Calculated properties

compound & space group & method & remark & enthalpy of mixing ΔH$_{mix}$ with respect to pure Ia-3 silicon and Ia-3 germanium [meV/atom] \\
\hline
SiGe & Iba2, no. 45 & MS2 & doubtful: it includes the strain energy of another functional's geometry & 38.15 \\
Si$_3$Ge$_5$ & P1, no. 1 & DFT-PBEsol & doubtful & 20.87 \\